Relaxed structures from a DFT study of B on Si's site at the Si core of the 30° Shockley partial in SiC (F-43m)

They can include metastable forms and reference structures, such as a clean host or a free molecule. Learned potentials proposed many of the starting structures, and made any amorphous part.

The defect in the perfect supercell (BC288Si287, charge -1), relaxed in r2SCAN:
576
Lattice="16.0065 -15.0911 0 16.0065 15.0911 0 0 0 12.3218" pbc="T T T"
C 16.005 -13.206 0
Si 17.783 -12.576 0
C 12.448 -10.692 0
C 17.785 -10.69 0
Si 14.227 -10.063 0
Si 19.566 -10.058 0
C 8.891 -8.176 0
C 14.228 -8.175 0
C 19.567 -8.173 0
Si 10.67 -7.547 0
Si 16.008 -7.546 0
C 10.67 -5.66 0
C 16.008 -5.659 0
Si 7.111 -5.031 0
Si 12.449 -5.031 0
Si 17.79 -5.031 -0.001
C 7.112 -3.145 0
C 12.448 -3.144 0
C 17.785 -3.144 0
C 23.122 -3.147 0
C 28.452 -3.147 -0.001
Si 3.552 -2.516 0
Si 8.89 -2.515 0
Si 14.228 -2.515 0
Si 19.568 -2.518 -0.001
C 3.555 -0.629 0
C 8.891 -0.629 0
C 14.226 -0.628 0.001
C 19.563 -0.63 0
C 30.231 -0.632 0
Si 5.333 0.001 0
Si 10.669 0.003 0
Si 16.006 0 0
Si 21.345 -0.005 -0.001
C 5.334 1.887 0
C 10.669 1.887 0
C 16.005 1.886 0.001
C 21.341 1.884 0
C 26.676 1.88 0
Si 7.113 2.52 0
Si 12.447 2.52 0
Si 17.784 2.515 0
Si 23.122 2.508 -0.001
Si 28.453 2.509 0
C 7.114 4.404 0
C 12.446 4.404 -0.001
C 17.783 4.401 0.001
C 23.12 4.398 0
Si 14.223 5.034 0
Si 19.561 5.029 0
Si 24.898 5.026 0
C 8.892 6.919 -0.001
C 14.224 6.918 0
C 19.561 6.916 0.001
Si 15.999 7.546 0
Si 21.339 7.544 0
C 16.001 9.432 -0.001
C 21.339 9.431 0
Si 17.777 10.059 0
C 17.782 11.946 0
Si 16.001 15.088 0
Si 15.115 -12.578 1.54
C 15.117 -10.69 1.54
C 20.452 -10.69 1.54
Si 11.559 -10.064 1.54
Si 16.896 -10.061 1.54
C 11.559 -8.176 1.54
C 16.897 -8.174 1.54
C 22.232 -8.174 1.54
Si 13.339 -7.547 1.54
Si 18.678 -7.545 1.539
C 8.001 -5.66 1.541
C 13.339 -5.66 1.54
C 18.68 -5.659 1.538
C 24.01 -5.659 1.539
Si 9.78 -5.031 1.541
Si 15.119 -5.031 1.54
Si 20.467 -5.032 1.533
Si 25.792 -5.035 1.492
C 4.443 -3.145 1.54
C 9.78 -3.144 1.541
C 15.117 -3.144 1.541
C 20.455 -3.145 1.54
C 25.787 -3.147 1.539
Si 6.221 -2.515 1.54
Si 11.559 -2.514 1.541
Si 16.898 -2.516 1.54
Si 22.239 -2.522 1.535
Si 27.561 -2.523 1.535
C 0.886 -0.63 1.54
C 6.223 -0.629 1.54
C 11.559 -0.628 1.541
C 16.895 -0.629 1.541
C 22.232 -0.633 1.54
C 27.565 -0.632 1.54
Si 2.664 -0.001 1.54
Si 8.001 0.002 1.54
Si 13.337 0.002 1.541
Si 18.675 -0.002 1.54
Si 24.015 -0.015 1.533
Si 29.341 -0.005 1.539
C 2.666 1.886 1.54
C 8.002 1.887 1.54
C 13.336 1.888 1.54
C 18.673 1.885 1.541
C 24.011 1.878 1.538
C 29.344 1.884 1.54
Si 4.445 2.516 1.54
Si 9.78 2.52 1.54
Si 15.115 2.517 1.541
Si 20.453 2.512 1.54
Si 25.788 2.508 1.539
C 9.779 4.404 1.539
C 15.114 4.402 1.54
C 20.451 4.4 1.541
C 25.787 4.398 1.54
Si 6.226 5.034 1.539
Si 11.554 5.045 1.535
Si 16.892 5.031 1.541
Si 22.23 5.027 1.54
C 11.55 6.931 1.53
C 16.892 6.917 1.54
C 22.23 6.915 1.541
Si 18.669 7.545 1.541
Si 24.008 7.543 1.541
Si 8.007 7.551 1.535
Si 13.327 7.552 1.536
C 13.321 9.434 1.53
C 18.67 9.431 1.54
Si 15.099 10.059 1.535
Si 20.448 10.059 1.541
C 15.112 11.946 1.539
Si 16.888 12.573 1.54
C 16.005 -13.206 3.081
Si 17.783 -12.576 3.081
C 12.449 -10.691 3.081
C 17.784 -10.69 3.081
Si 14.227 -10.062 3.081
Si 19.564 -10.06 3.08
C 8.891 -8.176 3.081
C 14.228 -8.175 3.081
C 19.564 -8.175 3.081
Si 10.67 -7.547 3.081
Si 16.008 -7.546 3.08
Si 21.345 -7.545 3.079
C 10.67 -5.66 3.081
C 16.008 -5.659 3.08
C 21.345 -5.66 3.08
Si 7.111 -5.032 3.081
Si 12.45 -5.031 3.081
Si 17.791 -5.031 3.079
Si 23.128 -5.033 3.075
C 7.112 -3.145 3.081
C 12.448 -3.144 3.081
C 17.786 -3.145 3.08
C 23.121 -3.146 3.08
C 28.453 -3.145 3.08
Si 3.552 -2.516 3.081
Si 8.89 -2.515 3.081
Si 14.228 -2.514 3.081
Si 19.568 -2.518 3.079
Si 24.902 -2.523 3.075
C 3.554 -0.63 3.081
C 8.89 -0.629 3.081
C 14.227 -0.628 3.081
C 19.564 -0.631 3.08
C 24.899 -0.633 3.08
C 30.232 -0.63 3.081
Si 5.333 0 3.081
Si 10.669 0.003 3.081
Si 16.006 0 3.081
Si 21.345 -0.005 3.079
Si 26.676 -0.006 3.079
C 5.334 1.886 3.081
C 10.669 1.888 3.08
C 16.005 1.887 3.081
C 21.342 1.884 3.08
C 26.677 1.884 3.081
Si 7.113 2.517 3.08
Si 12.446 2.522 3.08
Si 17.784 2.515 3.081
Si 23.122 2.508 3.079
Si 28.454 2.512 3.08
C 7.112 4.402 3.081
C 12.444 4.407 3.078
C 17.783 4.401 3.081
C 23.12 4.398 3.08
Si 8.892 5.035 3.08
Si 14.223 5.035 3.08
Si 19.561 5.029 3.081
Si 24.898 5.027 3.08
C 8.89 6.917 3.08
C 14.222 6.919 3.079
C 19.561 6.916 3.081
Si 15.999 7.547 3.08
Si 21.339 7.543 3.081
Si 10.668 7.553 3.075
C 10.665 9.434 3.068
C 15.997 9.432 3.078
C 21.339 9.431 3.081
Si 12.44 10.059 3.075
Si 17.776 10.06 3.08
C 17.781 11.946 3.08
Si 14.222 12.573 3.08
Si 16.003 15.089 3.08
Si 15.115 -12.578 4.621
C 15.117 -10.69 4.621
C 20.452 -10.69 4.621
Si 11.559 -10.063 4.621
Si 16.896 -10.061 4.621
C 11.56 -8.175 4.621
C 16.896 -8.175 4.621
C 22.231 -8.175 4.621
Si 13.339 -7.546 4.621
Si 18.677 -7.546 4.621
C 8.002 -5.66 4.621
C 13.339 -5.659 4.621
C 18.676 -5.66 4.621
C 24.009 -5.66 4.621
Si 9.78 -5.031 4.621
Si 15.12 -5.031 4.621
Si 20.458 -5.032 4.621
Si 25.789 -5.032 4.621
C 4.443 -3.145 4.621
C 9.78 -3.144 4.621
C 15.117 -3.144 4.621
C 20.454 -3.146 4.621
C 25.787 -3.146 4.621
Si 6.221 -2.516 4.621
Si 11.559 -2.514 4.621
Si 16.898 -2.516 4.621
Si 22.236 -2.52 4.621
Si 27.564 -2.52 4.621
C 0.887 -0.63 4.621
C 6.222 -0.629 4.621
C 11.558 -0.628 4.621
C 16.895 -0.629 4.621
C 22.232 -0.632 4.621
C 27.565 -0.631 4.621
Si 2.664 -0.001 4.621
Si 8.001 0.001 4.621
Si 13.337 0.003 4.621
Si 18.676 -0.002 4.621
Si 24.012 -0.007 4.621
Si 29.342 -0.003 4.621
C 2.666 1.886 4.621
C 8.001 1.886 4.621
C 13.335 1.89 4.621
C 18.674 1.885 4.621
C 24.01 1.883 4.621
C 29.344 1.885 4.621
Si 4.445 2.516 4.621
Si 9.78 2.519 4.621
Si 15.115 2.518 4.621
Si 20.453 2.512 4.621
Si 25.788 2.511 4.621
C 9.779 4.402 4.621
C 15.113 4.403 4.621
C 20.452 4.399 4.621
C 25.788 4.399 4.621
Si 6.225 5.032 4.621
Si 11.556 5.037 4.621
Si 16.891 5.031 4.621
Si 22.231 5.026 4.621
C 11.555 6.92 4.621
C 16.891 6.917 4.621
C 22.23 6.914 4.621
Si 8.005 7.547 4.621
Si 13.332 7.549 4.621
Si 18.669 7.545 4.621
Si 24.008 7.543 4.621
C 13.332 9.433 4.621
C 18.668 9.431 4.621
Si 15.108 10.06 4.621
Si 20.447 10.059 4.621
C 15.114 11.947 4.621
Si 16.89 12.574 4.621
C 16.005 -13.206 6.161
Si 17.783 -12.577 6.161
C 12.449 -10.691 6.161
C 17.784 -10.69 6.161
Si 14.227 -10.062 6.161
Si 19.564 -10.06 6.162
C 8.891 -8.176 6.161
C 14.228 -8.175 6.161
C 19.564 -8.175 6.161
Si 10.67 -7.547 6.161
Si 16.008 -7.546 6.162
Si 21.345 -7.545 6.163
C 10.67 -5.66 6.161
C 16.008 -5.659 6.162
C 21.345 -5.66 6.162
Si 7.111 -5.032 6.161
Si 12.45 -5.031 6.161
Si 17.791 -5.031 6.163
Si 23.128 -5.033 6.167
C 7.112 -3.145 6.161
C 12.448 -3.144 6.161
C 17.786 -3.145 6.162
C 23.121 -3.146 6.162
C 28.453 -3.145 6.162
Si 3.552 -2.516 6.161
Si 8.89 -2.515 6.161
Si 14.228 -2.514 6.161
Si 19.568 -2.518 6.163
Si 24.902 -2.523 6.167
C 3.554 -0.63 6.161
C 8.89 -0.629 6.161
C 14.227 -0.628 6.161
C 19.564 -0.631 6.162
C 24.899 -0.633 6.162
C 30.232 -0.63 6.161
Si 5.333 0 6.161
Si 10.669 0.003 6.161
Si 16.006 0 6.161
Si 21.345 -0.005 6.163
Si 26.676 -0.006 6.163
C 5.334 1.886 6.161
C 10.669 1.888 6.162
C 16.005 1.887 6.161
C 21.342 1.884 6.162
C 26.677 1.884 6.161
Si 7.113 2.517 6.162
Si 12.446 2.522 6.162
Si 17.784 2.515 6.161
Si 23.122 2.508 6.163
Si 28.454 2.512 6.162
C 7.112 4.402 6.161
C 12.444 4.407 6.164
C 17.783 4.401 6.161
C 23.12 4.398 6.162
Si 8.892 5.035 6.162
Si 14.223 5.035 6.162
Si 19.561 5.029 6.161
Si 24.898 5.027 6.162
C 8.89 6.917 6.162
C 14.222 6.919 6.163
C 19.561 6.916 6.161
Si 15.999 7.547 6.162
Si 21.339 7.543 6.161
Si 10.668 7.553 6.167
C 10.665 9.434 6.174
C 15.997 9.432 6.164
C 21.339 9.431 6.161
Si 12.44 10.059 6.167
Si 17.776 10.06 6.162
C 17.781 11.946 6.162
Si 14.222 12.573 6.162
Si 16.003 15.089 6.162
Si 15.115 -12.578 7.702
C 15.117 -10.69 7.702
C 20.452 -10.69 7.702
Si 11.559 -10.064 7.702
Si 16.896 -10.061 7.702
C 11.559 -8.176 7.702
C 16.897 -8.174 7.702
C 22.232 -8.174 7.702
Si 13.339 -7.547 7.702
Si 18.678 -7.545 7.703
C 8.001 -5.66 7.701
C 13.339 -5.66 7.702
C 18.68 -5.659 7.704
C 24.01 -5.659 7.703
Si 9.78 -5.031 7.702
Si 15.119 -5.031 7.702
Si 20.467 -5.032 7.709
Si 25.792 -5.035 7.75
C 4.443 -3.145 7.702
C 9.78 -3.144 7.702
C 15.117 -3.144 7.701
C 20.455 -3.145 7.702
C 25.787 -3.147 7.703
Si 6.222 -2.515 7.702
Si 11.559 -2.514 7.702
Si 16.898 -2.516 7.702
Si 22.239 -2.523 7.707
Si 27.561 -2.523 7.707
C 0.886 -0.63 7.702
C 6.223 -0.629 7.702
C 11.559 -0.628 7.702
C 16.895 -0.629 7.701
C 22.232 -0.633 7.702
C 27.565 -0.632 7.702
Si 2.664 -0.001 7.702
Si 8.001 0.002 7.702
Si 13.337 0.002 7.701
Si 18.675 -0.002 7.702
Si 24.015 -0.015 7.709
Si 29.341 -0.005 7.703
C 2.666 1.886 7.702
C 8.002 1.887 7.702
C 13.336 1.888 7.702
C 18.673 1.885 7.701
C 24.011 1.878 7.704
C 29.344 1.884 7.702
Si 4.445 2.516 7.702
Si 9.78 2.52 7.702
Si 15.115 2.517 7.702
Si 20.453 2.512 7.702
Si 25.788 2.508 7.703
C 9.779 4.404 7.703
C 15.114 4.402 7.702
C 20.451 4.4 7.701
C 25.787 4.398 7.702
Si 6.226 5.034 7.703
Si 11.554 5.045 7.707
Si 16.892 5.031 7.702
Si 22.23 5.027 7.702
C 11.55 6.931 7.713
C 16.892 6.917 7.702
C 22.23 6.915 7.702
Si 18.669 7.545 7.702
Si 24.008 7.543 7.702
Si 8.007 7.551 7.707
Si 13.327 7.552 7.706
C 13.32 9.434 7.713
C 18.67 9.431 7.702
Si 15.099 10.059 7.707
Si 20.448 10.059 7.702
C 15.112 11.946 7.703
Si 16.888 12.573 7.702
C 16.005 -13.206 9.242
Si 17.783 -12.576 9.242
C 12.448 -10.692 9.242
C 17.785 -10.69 9.242
Si 14.227 -10.063 9.242
Si 19.566 -10.058 9.242
C 8.891 -8.176 9.242
C 14.228 -8.175 9.242
C 19.567 -8.173 9.242
Si 10.67 -7.547 9.242
Si 16.008 -7.546 9.242
Si 21.352 -7.54 9.246
C 10.67 -5.66 9.242
C 16.008 -5.659 9.242
C 21.36 -5.658 9.248
Si 7.111 -5.031 9.242
Si 12.449 -5.031 9.242
Si 17.79 -5.031 9.243
C 7.112 -3.145 9.242
C 12.448 -3.144 9.242
C 17.785 -3.144 9.242
C 23.122 -3.147 9.242
C 28.452 -3.147 9.243
Si 3.552 -2.516 9.242
Si 8.89 -2.515 9.242
Si 14.228 -2.515 9.242
Si 19.568 -2.518 9.243
C 3.555 -0.629 9.242
C 8.891 -0.629 9.242
C 14.226 -0.628 9.242
C 19.563 -0.63 9.242
C 24.902 -0.649 9.248
C 30.231 -0.632 9.242
Si 5.333 0.001 9.242
Si 10.669 0.003 9.242
Si 16.006 0 9.242
Si 21.345 -0.005 9.243
Si 26.674 -0.014 9.246
C 5.334 1.887 9.242
C 10.669 1.887 9.242
C 16.005 1.886 9.242
C 21.341 1.884 9.242
C 26.676 1.88 9.242
Si 7.113 2.52 9.242
Si 12.447 2.52 9.242
Si 17.784 2.515 9.242
Si 23.122 2.508 9.243
Si 28.453 2.509 9.242
C 7.114 4.404 9.242
C 12.446 4.404 9.243
C 17.783 4.401 9.242
C 23.12 4.398 9.242
Si 8.892 5.042 9.244
Si 14.223 5.034 9.242
Si 19.561 5.029 9.242
Si 24.898 5.026 9.242
C 8.892 6.919 9.243
C 14.224 6.918 9.242
C 19.561 6.916 9.242
Si 15.999 7.546 9.242
Si 21.339 7.544 9.242
C 16.001 9.432 9.243
C 21.339 9.431 9.242
Si 17.777 10.059 9.242
C 17.782 11.946 9.242
Si 14.215 12.57 9.244
Si 16.001 15.088 9.242
Si 23.165 -5.035 9.271
Si 24.916 -2.558 9.271
Si 10.656 7.592 9.263
C 10.613 9.471 9.337
Si 12.399 10.057 9.263
Si 15.113 -12.581 10.782
C 15.116 -10.692 10.782
C 20.456 -10.685 10.782
Si 11.559 -10.064 10.782
Si 16.895 -10.062 10.782
C 11.559 -8.176 10.782
C 16.897 -8.175 10.782
C 22.245 -8.162 10.782
Si 13.339 -7.547 10.782
Si 18.678 -7.545 10.782
Si 24.035 -7.5 10.782
C 8.002 -5.66 10.782
C 13.338 -5.66 10.782
C 18.679 -5.659 10.782
C 24.121 -5.621 10.782
Si 9.78 -5.031 10.782
Si 15.119 -5.031 10.782
Si 20.465 -5.033 10.782
B 25.787 -5.031 10.782
C 25.787 -3.264 10.782
C 4.444 -3.145 10.782
C 9.78 -3.144 10.782
C 15.117 -3.144 10.782
C 20.454 -3.145 10.782
Si 27.53 -2.557 10.782
Si 6.222 -2.515 10.782
Si 11.559 -2.514 10.782
Si 16.897 -2.516 10.782
Si 22.239 -2.523 10.782
C 0.887 -0.63 10.782
C 6.223 -0.629 10.782
C 11.559 -0.628 10.782
C 16.895 -0.629 10.782
C 22.231 -0.632 10.782
C 27.558 -0.649 10.782
Si 2.664 0 10.782
Si 8.001 0.002 10.782
Si 13.337 0.002 10.782
Si 18.675 -0.002 10.782
Si 24.015 -0.014 10.782
Si 29.334 -0.014 10.782
C 2.667 1.887 10.782
C 8.002 1.887 10.782
C 13.336 1.888 10.782
C 18.673 1.885 10.782
C 24.01 1.88 10.782
C 29.341 1.879 10.782
Si 4.446 2.519 10.782
Si 9.78 2.521 10.782
Si 15.115 2.517 10.782
Si 20.453 2.512 10.782
Si 25.787 2.508 10.782
C 9.78 4.403 10.782
C 15.115 4.402 10.782
C 20.451 4.4 10.782
C 25.787 4.398 10.782
Si 6.232 5.044 10.782
Si 11.555 5.042 10.782
Si 16.892 5.031 10.782
Si 22.23 5.027 10.782
C 11.556 6.919 10.782
C 16.893 6.916 10.782
C 22.23 6.915 10.782
Si 18.67 7.545 10.782
Si 24.008 7.543 10.782
Si 13.328 7.551 10.782
C 13.333 9.432 10.782
C 18.671 9.431 10.782
Si 15.103 10.059 10.782
Si 20.448 10.059 10.782
C 15.113 11.946 10.782
Si 16.888 12.574 10.782
C 10.613 9.471 12.227
Si 21.352 -7.54 12.318
C 21.36 -5.658 12.316
Si 23.165 -5.035 12.293
Si 24.916 -2.558 12.293
C 24.902 -0.649 12.316
Si 26.674 -0.014 12.318
Si 8.892 5.042 12.32
Si 10.656 7.592 12.301
Si 12.399 10.057 12.301
Si 14.215 12.57 12.32
